AMSET, without screening, in r2SCAN with spin-orbit coupling predicts that chalcopyrite SnMgP2 (temperature: 900, carriers: electrons, doping: 19) has an AMSET-calculated electron mobility μe at 900 K of 38 cm2/V·s, an n-type Seebeck coefficient S (10¹⁹ cm⁻³, 900 K, AMSET) of -429 μV/K and an AMSET-calculated power factor (PF) at 900 K, maximised over electron concentration of 37.9 μW/(cm K²).

r2SCAN+rVV10 gives the (0001) surface of Ni3Tl2S2 (space group R-3m) an E_surf of 0.56 J/m².